[PBEsol ΔSCF on r²SCAN+rVV10 geometries] wurtzite (B4) ZnO with a bare (10-10) surface, surface Zn atom (bonded to 3 O, and to N of the adsorbate; 0.1 Å above the adsorbate-free surface's top heavy atom; one of 2 alike) beside the adsorbed product of the step N2H4 → NHNH2* + H* (N2H4 dissociates at a bond to H), coverage 0.75 per nm² (remark: the product may have lower forms): binding energy offset of the zinc 2p3/2 photoemission peak from the substrate's own peak = 0.08 eV